DFT results

At the MS1 level, the ordered Hf₀.₅Ti₁.₅CN(1 1 0) surface (P4mm, no. 99) (10.9 Å thin film) shows a work function of 3.08 eV. According to DFT (r2SCAN), a neutral Pd vacancy (11-fold site) in MgPd5Ga (P4/mmm) (28-atom cell) has a density of states within about 0.4 eV of the Fermi level of 0.530 states/eV per atom. According to HSEsol, a neutral H interstitial (Hᵢ) in La₃Y₅S₈ (lanthanum yttrium sulfide) (R-3m, no. 166) (32 atoms/cell) has a density of states within about 0.4 eV of the Fermi level of 0.390 states/eV per atom. At the DFT (r2SCAN) level, the intermetallic YTi₂Co₃(1 1 0) surface (P4/mmm, no. 123) (8.4 Å thin film) shows a surface energy of 1.68 J/m2.